Calculated properties

compound	space group	system	method	ΔH$_{f}$ [eV/atom]
La3CrAlS7	P63	-	r2SCAN+rVV10	-2.1
BiTe$_{2}$	C2/m, No. 12	sheet, 1 ML	r2SCAN+rVV10	0.0